Simulation summary

1. orthorhombic gadolinium disilicate(100) surface [Pnma], outermost layer 2 O, subsurface Si, from the bulk band edges: r2SCAN meta-GGA VBM depth below vacuum 8.16 eV
2. MgSnF4 [P-1], (1-10) surface, ending in half a plane of Sn2F2 over F, from the bulk band edges: r2SCAN meta-GGA VBM depth below vacuum 6.34 eV
3. nickel(II) metavanadate (NiV2O6) [C2/c], (11-1) facet, outermost layer O, subsurface V, from the bulk band edges: HSE06 hybrid DFT VBM depth below vacuum 9.35 eV
4. Cd4OS3(010) surface [Pmn2_1], outermost layer Cd2S2, subsurface CdO, from the bulk band edges: r2SCAN meta-GGA VBM depth below vacuum 6.41 eV
5. C2H6CdO6 [P21/c], (100) surface, ending in H over O and H, from the bulk band edges: HSE06 hybrid DFT VBM depth below vacuum 7.52 eV
6. SrCuV2O7(100) surface [Pnma], outermost layer O, subsurface O and V, from the bulk band edges: HSE06 hybrid DFT VBM depth below vacuum 9.69 eV
7. Sr4Fe4O11 [Cmmm], (021) surface, ending in Sr4O4 over O, from the bulk band edges: r²SCAN+U VBM depth below vacuum 3.41 eV
8. distrontium copper trioxide (Sr2CuO3) [Immm], (101) facet, outermost layer Sr, subsurface O, from the bulk band edges: r2SCAN meta-GGA (remark: The ionisation energy lies outside the usual range, so it may be wrong) VBM depth below vacuum 1.68 eV